Q: What does r2SCAN meta-GGA give for Cu3Zn(OH)6Cl2 (space group R-3m)?
A: The mean vibrational wavenumber of the Cu sublattice is 194 cm⁻¹, the mean vibrational wavenumber of the Zn sublattice is 166 cm⁻¹, the mean vibrational wavenumber of the O sublattice is 454 cm⁻¹, the mean vibrational wavenumber of the H sublattice is 1658 cm⁻¹ and the mean vibrational wavenumber of the Cl sublattice is 146 cm⁻¹.

Task: estimate the r2SCAN meta-GGA result for the bismuth aluminum iridium oxide BiAlIrO6 (space group P-31c).
Answer: mean vibrational wavenumber of the Bi sublattice 88 cm⁻¹, mean vibrational wavenumber of the Al sublattice 389 cm⁻¹, mean vibrational wavenumber of the Ir sublattice 201 cm⁻¹ and mean vibrational wavenumber of the O sublattice 446 cm⁻¹

Q: What does r2SCAN+U give for CeH2CP2O6 (space group C2/m)?
A: The mean vibrational wavenumber of the Ce sublattice is 152 cm⁻¹, the mean vibrational wavenumber of the H sublattice is 1623 cm⁻¹, the mean vibrational wavenumber of the C sublattice is 775 cm⁻¹, the mean vibrational wavenumber of the P sublattice is 598 cm⁻¹ and the mean vibrational wavenumber of the O sublattice is 481 cm⁻¹.

Q: What does r2SCAN meta-GGA give for the lutetium titanium oxide Lu2Ti2O7 (space group C2/m)?
A: The mean vibrational wavenumber of the Lu sublattice is 136 cm⁻¹, the mean vibrational wavenumber of the Ti sublattice is 369 cm⁻¹ and the mean vibrational wavenumber of the O sublattice is 425 cm⁻¹.